Simulation summary

At the ωB97M-V/SMD//B3LYP-D4 level, the splitting of the silicon model compound Si(SiH3)2(OH)-SiH3 at the Si-Si bond by the OH⁻ anion in water (1 M etchant, no further explicit water, associative path) (remark: this method missed its lab check; with so few waters the separated reactants lie too high, so the etchant seems too reactive) shows a free energy of the pre-reaction complex with respect to the isolated reactants at 25 °C of -53.3 kJ mol⁻¹, a Gibbs free energy of the first transition state (Si-O bond formation and H transfer) relative to the separated reactants at 25 °C of 4.8 kJ mol⁻¹, a Gibbs free energy at 25 °C of adduct intermediate Int1 referenced to the infinitely separated reactants of -42.6 kJ mol⁻¹, a Gibbs energy change from the separated reactants to transition state 2 (Si–Si bond scission) at 25 °C of -30.0 kJ mol⁻¹, a Gibbs free energy of the second intermediate (bond cleaved, new group on the central atom) relative to the separated reactants at 25 °C of -51.5 kJ mol⁻¹ and a free energy of the third activated complex (H transfer) relative to the sum of the individual reactant free energies at 25 °C of -43.6 kJ mol⁻¹.
At the RPBE//rev-vdW-DF2 level, CH3OH* dissociating to CH2OH* + H* on Ru(0001) at 1.9 chd/nm² (1.59 nm² cell, chd: 1,3-cyclohexadiene) (remark: any barrier to entering the layer is left out) shows a transition-state energy relative to the gas-phase reactant of 1.12 eV.
At the harmonic transition-state theory on rev-vdW-DF2 level, H2* → 2 H* on Al/Rh-terminated RhAl(110) with 8.9 CH3 per nm² preadsorbed (simulation cell of 1.01 nm² in the surface plane) (remark: this method missed its lab check on clean surfaces' barriers; getting through the layer probably has a higher barrier) shows a lg(k_fwd/s⁻¹) at 200 °C of 7.4, a lg(k_fwd/s⁻¹) at 300 °C of 7.8, a lg(k_fwd/s⁻¹) at 400 °C of 8.1, a common logarithm of the rate constant of the back reaction in s⁻¹ per site, at 300 °C and unit coverages of 10.0 and a decadic logarithm of the reactive sticking coefficient at 300 °C in the absence of blocking by the layer of -3.9.
At the optB88-vdW on rev-vdW-DF2 geometries level, an ordered monolayer of the amine C10H6F17N (R-NH2 → RNH2*, R = 1H,1H,2H,2H-perfluorodecyl) on bare (100)-oriented MgO surface (2-molecule cell, 3.25 molecules/nm²) (remark: this kind of calculation missed its lab check; such changes were mostly too negative) shows a coating-induced work function change Δφ from the vacuum level shift under flat-band conditions of -0.82 eV.
According to HSE06 at r2SCAN's lattice, a nitrogen–scandium defect pair (N(i)–Sc(Ga)) in wurtzite GaN (charge 0, C1 but nearly Cs symmetry, local vibrational mode: the 2nd highest of 3, an asymmetric Ga-N-Sc stretch) has a harmonic frequency ω of 801 1/cm.
At the RPBE//r2SCAN+rVV10 level, the etch step (*NH)2(*O)SiF + HF(g) + NH3(g) → (*NH)2SiF2 + *OH + NH3(g) (HF breaking the Si-O back bond, with NH3 as the proton's relay) on amorphous Si2N2O surface with 1.7 NH2/nm², 3.4 OH/nm² and 3.4 NH/nm² (starting coordination of the Si site: 1 F at 1.59 Å + 1 O at 1.64 Å + 2 N at 1.69, 1.71 Å, scissile bond 1.64 Å, A_cell = 1.18 nm²) (remark: r2SCAN+rVV10 missed its lab check on barriers; a proton is already shared or passed in the adsorbed state; its edge-sharing tetrahedra may be unusually reactive; one patch of a glass that a learned potential made; one site of one small amorphous model; the surface is metastable, as it has a lower form) shows an E(TS) − E(adsorbed reactants) of 1.49 eV.
According to r2SCAN+rVV10, polar orthorhombic (Pca21) ZrO2 with Sr on 3.12% of the cation sites and Mo on 3.12% of the cation sites (zero stress, one Zr30SrMoO64 SQS supercell, coherent switching path through the t-phase) (remark: this method missed its lab check; real films switch at far lower fields) has an intrinsic switching field from the maximum slope of the energy path, forward of 7.3 MV/cm and an intrinsic coercive field for backward switching, from the steepest slope of the energy path of 7.3 MV/cm.
According to HSE06 on r2SCAN geometries, a Ga atom (neighbours O at 1.83 and 1.89 Å; H at 1.56 Å; nearest metal Zn at 2.54 Å; 1.56 Å from the defect) with the most spin in its sphere at an O vacancy with one H 2.5 Å away (charge 0; as H on metal; the missing O was bonded to 1 Ga and 2 Zn; the metals nearest to the vacant site are Ga at 1.6 Å, Zn at 1.7 Å, Zn at 2.3 Å, Ga at 3.2 Å and Ga at 3.4 Å) in a-Ga-Zn-O (cation ratio Ga:Zn = 1:1) (remark: a learned potential made the glass; this form is never the stable one in HSE06) has a s-projected atomic spin population (PAW sphere) of 0.040 electrons, a p spin population ρ_p inside the atom's PAW sphere of 0.123 electrons and an on-site d spin population (PAW sphere) of 0.014 electrons.
According to r2SCAN+rVV10, the reaction SiCl3CH3(g) → SiCl2CH3* + Cl* (dissociative adsorption; SiCl2CH3 goes to the C atom and Cl to the Si atom) at two bonded surface atoms (bare Si and bare C) on (11-20) surface of 4H-SiC with H adsorbed on the remaining sites (periodic cell with a 1.07 nm² cross section) (remark: its k-points omit Γ, so the gap may be too wide) has a theoretical thin-slab E_g including surface states prior to reaction of 2.01 eV, a theoretical band gap E_g of the thin slab with surface states at the transition-state geometry of 2.40 eV and a theoretical E_gap (thin slab, incl. surface states, products adsorbed) of 3.76 eV.
At the r²SCAN level, Ti on Hf's site next to interstitial Li in monoclinic HfO2 [P21/c] (net spin 1 μB at charge +2 and 0 μB at charge +1) (remark: the same atoms are lower as another defect; one charge would lose its carrier to a band; the host itself traps this carrier about as well; this method missed its lab check) shows a (+/2+) level relative to the valence band maximum of -0.33 eV and a (+/2+) level's depth below the conduction band minimum of 4.91 eV.
According to GGA-PBEsol, a vacancy–nitrogen defect pair (V(Re)–N(i)) in Al6Re [Cmcm] (remark: not checked against measurements) has a defect formation energy relative to the lowest-energy N site at the Al-rich limit where a native defect becomes spontaneous of 0.00 eV, a defect formation energy relative to the lowest-energy N site at the Re-rich limit where a native defect becomes spontaneous of 2.48 eV and a relative formation energy of N (most stable site = 0) at chemical potentials midway between the two limits of 1.18 eV.
At the HISS + one-dimensional multiphonon theory with HSE06 coupling level, a vacancy–zinc defect pair (VGa–ZnGa) in InGaZnO4 [P2/m] (ordered cation arrangement, net magnetization 1 μB (q = -1), 0 μB (q = -2)) (remark: one charge is never the lowest (negative U); the spin is unsure; the pair isn't bound at some charges; such values missed their lab check badly, and real capture can be far faster) shows a direct multiphonon electron capture cross-section at 300 K, charge state -1 of 5.7e-18 cm².
According to RPBE//r2SCAN+rVV10, reconstructed hydroxylated hexagonal La2O3(0001) with OH groups after adsorption of 6.7 HF/nm² (lateral cell area of 1.20 nm²) (remark: a rebuilt layer, which a real surface needn't reach) has a modification-induced vacuum level shift, measured against the potential deep inside the slab of 1.24 eV.
At the r2SCAN on HSE06 geometries level, Zn on Y's site in cubic Y2O3 [Ia-3] (charge 0, spin 1/2, on the Y site with 6 O at a mean 2.28 Å, about C1 symmetry, nucleus: O with 3 Y at 2.26 to 2.37 Å, with the most spin) (remark: a lower, rearranged state exists) shows an oxygen-17 quadrupole coupling constant (QCC) of -13.1 MHz and a site spin magnetisation (Voronoi-cell integration) of 0.734 electrons.
At the r²SCAN level, an O atom (bonded to 3 In; 2.20 Å from the defect) at interstitial H (charge -1; as a hydroxyl; nearest metals In at 2.7 Å, In at 2.8 Å, In at 2.9 Å, In at 3.2 Å and In at 3.7 Å) in amorphous In2O3 (a-In2O3) (remark: not checked against measurements; a learned potential made the glass; metals trap two of the electrons, and in HSE06 such forms are almost never as stable as charge +1; without the cell's charged background, about 0.2 eV higher per unit of positive charge; with the core hole its sign may differ) shows an initial-state ΔBE(O 1s) vs. the O mean in the defect-free film of -0.15 eV and a defect-induced initial-state shift in the O 1s binding energy of the same atom of 0.54 eV.
According to rev-vdW-DF2, the reaction CH3CH(CH3)N* → CH3C(CH3)N* + H* on Al-terminated Ni2Al3(10-11) (remark: not checked against measurements) has a reaction energy for separately adsorbed reactants and products of 0.11 eV.
According to B2GP-PLYP-D3(BJ)//ωB97X-D3(BJ), gaseous CrO2 (name: chromium dioxide) (remark: this method's mean absolute error is over its lab check's limit; spin-contaminated) has an AEA of 2.19 eV.
At the r2SCAN+rVV10 level, S-substituted tetragonal HfO2 (P42/nmc) with S on 6.25% of the anion sites (fully relaxed Hf32O60S4 supercell) (remark: not checked against measurements; the tetragonal cell is distorted, and is tetragonal only on average) shows a shortest pseudocubic lattice parameter of 5.138 Å, an intermediate axis length of the pseudocubic unit cell of 5.145 Å and a longest pseudocubic lattice parameter of 5.284 Å.
At the r²SCAN level, the Mn_Si substitutional defect at the (101) twin boundary in C54-type TiSi2 (A = 0.80 nm² per solute, unit cell set with c > b > a) (remark: not checked against measurements) shows an E_seg,min (from a substitutional site in bulk TiSi2, negative if bound) of -0.79 eV.
According to GGA-PBEsol, Mn at the Σ3(110) twist GB in bcc Mo (replacing Mo, 1.19 solute atoms per nm²) (remark: the functionals differ on the solute's moment) has a Mn dopant magnetic moment of 2.34 Bohr magnetons.
At the r²SCAN level, O-substituted InSb (F-43m, 1.56% O occupancy on the Sb site, 2.3×10²⁰ cm⁻³) (periodic dopant array, charge state q = 0, cell fixed to the undoped r2SCAN+rVV10 lattice, no SOC) (remark: not checked against measurements; one dopant per cell can't show mixed charge states) shows a no. of free carriers per dopant (host conduction or valence band) of 0.00.
At the optB88-vdW on rev-vdW-DF2 geometries level, an ordered monolayer of the thiol C4H10S (R-SH → RS* + H*, R = butyl, H* on a surface anion) on clean rutile GeO2(110) slab (remark: not checked against measurements; sensitive to the slab's thickness; a small difference, which magnifies errors) shows a grafting energy per additional molecule between grafting densities of 2.80 and 3.74 nm⁻² (negative = favourable) of -0.6 eV.
At the PBEsol ΔSCF on r2SCAN+rVV10 geometries level, an O atom (in C3H7O2V; bonded to V) of the adsorbed product of the step O-VO(OiPr)2* + H → O-VO(OiPr)* + iPrOH (earlier: VO(OiPr)3 binds at O-H and loses OiPr as iPrOH) on OH-terminated α-cristobalite SiO2(101) bearing 4.9 single Si–OH groups per square nanometer (surface concentration Γ = 0.61 nm⁻²) (remark: not checked against measurements; the product may have lower forms) shows a core-level O 1s binding-energy shift (relative to O bonded to V in gaseous VO(OiPr)3) of -0.31 eV.
According to PBE0-D3(BJ)//ωB97X-D3(BJ), the gas-phase dissociative ionization e⁻ + Hf(NH2)(NMe2) → Hf(NH2) + NMe2⁺ (rearranged) + 2 e⁻ (remark: not checked against measurements) has a reaction threshold energy from thermochemistry at 0 K of 9.73 eV.